r2SCAN meta-GGA run on tantalum rhenium carbide (TaRe2C) (space group I4/mmm) finished: theoretical E_g = 0.00 eV
HSE06 hybrid DFT run on Al2Ag2Te3Se (space group C2) finished: theoretical E_g = 2.07 eV
HSE06 hybrid DFT run on Mg2CdBe2Te5 (space group Cc) finished: theoretical E_g = 3.12 eV
HSE06 hybrid DFT run on Y2CTe (space group R-3m) finished: theoretical E_g = 0.00 eV
HSE06 hybrid DFT run on Cu2SO4 (space group Fddd) finished: theoretical E_g = 3.07 eV
r2SCAN meta-GGA run on ScIn5Al6O18 (space group Cm) finished: theoretical E_g = 3.55 eV
HSE06 hybrid DFT run on strontium bismuth oxide (Sr2Bi2O5) (space group Pnma) finished: theoretical E_g = 3.26 eV
G0W0 with spin-orbit coupling run on ScIn2GaO6 (space group Pna21) finished: theoretical E_g = 4.17 eV
r2SCAN meta-GGA run on Hf2N2Te (space group Immm) finished: theoretical E_g = 1.07 eV
r2SCAN+rVV10 run on Li2VO4H (space group P2_1) finished: theoretical E_g = 3.40 eV
r2SCAN+rVV10 run on Ta7O17 (space group Pmmm) finished: theoretical E_g = 0.00 eV
DFT (PBEsol) run on Y4SbTe4 (space group I4/m) finished: theoretical E_g = 0.00 eV
HSE06 hybrid DFT run on strontium rhodium oxide (SrRh2O4) (space group Pnma) finished: theoretical E_g = 2.48 eV
r2SCAN meta-GGA run on lead magnesium oxide (PbMg39O40) (space group Fmmm) finished: theoretical E_g = 3.33 eV
HSE06 hybrid DFT run on beryllium titanium nitride (Be5TiN4) (space group R3m) finished: theoretical E_g = 1.85 eV
HSE06 hybrid DFT run on As4SeS2 (space group Pnma) finished: theoretical E_g = 2.49 eV
HSE06 hybrid DFT run on zinc titanium oxide (Zn3Ti2O7) (space group Cmc2_1) finished: theoretical E_g = 4.26 eV
HSE06 hybrid DFT run on In23MoAs7Te24Se (space group Cm) finished: theoretical E_g = 0.32 eV
r2SCAN meta-GGA run on ordered Co3Ge0.5Si0.5 (space group I4_1/amd) finished: theoretical E_g = 0.00 eV
HSE06 hybrid DFT run on magnesium aluminum oxide (Mg13Al2O16) (space group R-3m) finished: theoretical E_g = 6.54 eV
HSE06 hybrid DFT run on GeSb2O6 (space group P312) finished: theoretical E_g = 2.78 eV
HSE06 hybrid DFT run on Cs2Mg2W3O12 (space group P213) finished: theoretical E_g = 6.39 eV
HSE06 hybrid DFT run on NdRb3Sb2O6 (space group P-3m1) (remark: 4f levels left out) finished: theoretical E_g = 3.91 eV
r2SCAN+D4 run on Li7Pt2Bi3 intermetallic (space group P-3m1) finished: theoretical E_g = 0.00 eV